With r2SCAN, we obtain for ordered Ge0.5Si0.5C in P3m1 a ΔH_f of 0.1 eV atom⁻¹. Calculations on Hf3C2O in P-3m1 with r2SCAN yield a volume of 12 Å³ per atom. With strained cells' stresses (r2SCAN+rVV10), we obtain for Y3InTe6 in Cmc21 (temperature: 900, bands: hse06, carriers: holes, doping: 19) a longitudinal (P-wave) modulus fed into AMSET of 73 GPa. With r2SCAN, we obtain for the (121) face of InSn2Te2Se in Imm2 (remark: perhaps lowered by a distortion) a surface energy σ of 0.1 J/m^2. Calculations on ordered SrMg0.5Zn0.5C2N4 in Pban with r2SCANh yield a volume of 13 Å³ per atom. Calculations on Sc4B4CO in R3m with PBEsol yield a crystallographic density D_x of 3.95 g/cc, an energy relative to the most stable decomposition products of 61 meV/atom and a DOS at E_F of 0.24 per eV per atom. With r2SCAN, we obtain for the (111) surface of WMo2Tc3Al in P4/nmm a surface energy σ of 2.8 J/m^2. Calculations on Cs2MgHg2Te4 in C2/c with r2SCAN+rVV10 yield a total magnetic moment per atom of 0.0 μ_B/atom. With r2SCAN, we obtain for HfAlB4 in P6/mmm a root-mean-square band velocity at E_F of 7.41 10⁵ m/s. With Meep, on r2SCAN+rVV10 with the gap of HSE06, we obtain for Pt2ThSe4 in C2/m a wire-grid extinction ratio (ER) at λ = 248 nm of 35.4 dB and a WGP transmittance at 248 nm of 44 %. With r2SCAN, we obtain for YSiHBrF3 in Pm a B_0 of 18 GPa. With r2SCAN, we obtain for Ag12Al17 in I-43m a root-mean-square band velocity at E_F of 8.10 10⁵ m/s, a plasma frequency along the a axis of 5.75 eV, a plasma frequency along the b axis of 5.75 eV and a c-axis plasma frequency of 5.75 eV.